Simulation summary

Q: What does GGA-PBEsol give for the band of the wag of SbH2 bonded to Si (mixed with the motion of the slab's own bonds; one mode per cell) at the reacting site after the step SbH3(g) → SbH2* + H* (at two bonded surface atoms (bare Si and bare Si)) on Si(110) with adsorbed H covering the rest of the surface (1.3 nm² cell) (remark: the product may have lower forms)?
A: The band position (harmonic approximation) is 494 cm-1.

Q: What does GGA-PBEsol give for the band of the torsion of OH bonded to Hf (the lower in wavenumber of 2 such; one mode per cell) on amorphous HfO2 with 6.7 OH per nm² (1.2 nm² cell) (remark: such values missed their lab check in r2SCAN+rVV10; one small patch, and a learned potential made the glass; less sure, as it couples to atoms that were held)?
A: The band position (harmonic approximation) is 372 cm-1.

Task: estimate the rev-vdW-DF2 result for the band of the symmetric Si-O stretch of O bonded to two Si (mixed with the skeletal bend at Si bonded to C and three O; motion of the slab's own bonds; one mode per cell) at the reacting site after the step O-H* + Si(nPr)(OMe)3 → O-Si(nPr)(OMe)2* + MeOH on hydroxylated α-cristobalite SiO2(101) (single silanols, 4.9 OH/nm²) (1.6 nm² cell) (remark: such values missed their lab check in r2SCAN+rVV10; the product may have lower forms; less sure, as it couples to atoms that were held).
Answer: band position (harmonic approximation) 735 cm-1

Q: What does GGA-PBEsol give for the band of the rock of NH2 bonded to Si (3 modes per cell) at the reacting site before the step N-H* + Hf(OMe)4 → N-Hf(OMe)3* + MeOH on (0001)-oriented β-Si3N4 with 6.0 NH2 and 6.0 NH surface species per nm² (1.5 nm² cell) (remark: such values missed their lab check in r2SCAN+rVV10; less sure, as it couples to atoms that were held)?
A: The mean harmonic wavenumber weighted by IR intensity is 891 cm-1.